Computed values

Ti2FeNiSn2 (P-4m2) was studied in r2SCAN meta-GGA, where its shear modulus equals 56 GPa and its Young's modulus equals 146 GPa. Within r²SCAN+rVV10, RbAlTe2 (I4/mcm) is found to have a shear modulus of 15 GPa and a Young's modulus of 36 GPa. Within r²SCAN+rVV10, GeClF2 (I4/mcm) is found to have a shear modulus of 32 GPa and a Young's modulus of 76 GPa. FePdSe (P4/nmm) was studied in r2SCAN meta-GGA, where its shear modulus equals 17 GPa and its Young's modulus equals 41 GPa. Ag4Au3Zn (P4/mmm) was studied in r2SCAN meta-GGA, where its shear modulus equals 27 GPa and its Young's modulus equals 75 GPa. Within r2SCAN meta-GGA, NaCdSb (Pbca) is found to have a shear modulus of 20 GPa and a Young's modulus of 51 GPa. LiRu2O4 (Fd-3m) was studied in r2SCAN meta-GGA, where its shear modulus equals 55 GPa and its Young's modulus equals 146 GPa. Within r2SCAN meta-GGA, skutterudite-type nickel triphosphide is found to have a shear modulus of 85 GPa and a Young's modulus of 209 GPa. Within r2SCAN meta-GGA, V2W (Fd-3m) is found to have a shear modulus of 101 GPa and a Young's modulus of 267 GPa. CsBr2Cl5 (P-1) was studied in r²SCAN+rVV10, where its shear modulus equals 4 GPa and its Young's modulus equals 12 GPa. Within r²SCAN+rVV10, Rb4Pd (P-3m1) is found to have a shear modulus of 2 GPa and a Young's modulus of 5 GPa. AuO2 (gold dioxide) (P42/mnm) was studied in r2SCAN meta-GGA, where its shear modulus equals 55 GPa and its Young's modulus equals 151 GPa. Cu2GeTe2Se (Imm2) was studied in r²SCAN+rVV10, where its shear modulus equals 25 GPa and its Young's modulus equals 67 GPa. V2O5 (vanadia) (P4) was studied in r²SCAN+rVV10, where its shear modulus equals 38 GPa and its Young's modulus equals 86 GPa. Within r²SCAN+rVV10, MgAs2 (I4122) is found to have a shear modulus of 20 GPa and a Young's modulus of 52 GPa. Within r²SCAN+rVV10, Th2SnN2 (I4/mmm) is found to have a shear modulus of 34 GPa and a Young's modulus of 86 GPa. Within r²SCAN+U, Rb4PbTiO6 (C2/m) is found to have a shear modulus of 18 GPa and a Young's modulus of 49 GPa. ZrBeP2 (I-42d) was studied in r2SCAN meta-GGA, where its shear modulus equals 12 GPa and its Young's modulus equals 35 GPa. Within r²SCAN+rVV10, TiCuGe (Pnma) is found to have a shear modulus of 67 GPa and a Young's modulus of 174 GPa. TaSiAs (P4/nmm) was studied in r2SCAN meta-GGA, where its shear modulus equals 110 GPa and its Young's modulus equals 271 GPa. YCo3O6 (C2/c) was studied in r2SCAN meta-GGA, where its shear modulus equals 95 GPa and its Young's modulus equals 240 GPa. Within r²SCAN+rVV10, NH4In4IBr4 (P-4) is found to have a shear modulus of 8 GPa and a Young's modulus of 22 GPa. LaCrO4 (lanthanum chromate(V)) (I41/amd) was studied in r²SCAN+U, where its shear modulus equals 34 GPa and its Young's modulus equals 94 GPa. ordered PbHf0.5Ti0.5O3 (P21/c) was studied in r2SCAN meta-GGA, where its shear modulus equals 78 GPa and its Young's modulus equals 192 GPa. Within r²SCAN+U, HgNiO2 (R-3m) is found to have a shear modulus of 27 GPa and a Young's modulus of 75 GPa. Within r²SCAN+rVV10, ordered CdGeAs1.5P0.5 (C2) is found to have a shear modulus of 33 GPa and a Young's modulus of 84 GPa. Gd2Mn2Ni5Cu3 (Cmc21) was studied in r2SCAN meta-GGA, where its shear modulus equals 59 GPa and its Young's modulus equals 154 GPa. Within r²SCAN+rVV10, Zn3AsP (I41/acd) is found to have a shear modulus of 35 GPa and a Young's modulus of 89 GPa. Within r2SCAN meta-GGA, Lu3Sc4MgIr8 (Pmmm) is found to have a shear modulus of 81 GPa and a Young's modulus of 209 GPa. Within r2SCAN meta-GGA, TiNbN2 (P4/mmm) is found to have a shear modulus of 173 GPa and a Young's modulus of 437 GPa. PaMnGe (C2/m) was studied in r2SCAN meta-GGA, where its shear modulus equals 70 GPa and its Young's modulus equals 177 GPa. Pd7Zn3 (P4/mmm) was studied in DFT-LDA, where its shear modulus equals 64 GPa and its Young's modulus equals 174 GPa.